Within collision theory for hard spheres 5 Å across, the ligand-exchange pathway from InH2F + AlH3 to InH3 + AlH2F in the gas phase (remark: not checked against measurements; no saddle was found, and the real rate may be far lower) is found to have a log10 k_∞ at 100 °C (upper limit, k_∞ in cm³ molecule⁻¹ s⁻¹) of -9.4, a log10 k_∞ at 200 °C (upper limit, k_∞ in cm³ molecule⁻¹ s⁻¹) of -9.3, a log10 k_∞ at 300 °C (upper limit, k_∞ in cm³ molecule⁻¹ s⁻¹) of -9.3 and a log10 k_∞ at 400 °C (upper limit, k_∞ in cm³ molecule⁻¹ s⁻¹) of -9.2.